Simulation summary

Crystal  Space group  Functional  Volume per atom [Å3/atom]
Mg6Ni2Ag  C2/m  DFT-PBEsol  17.0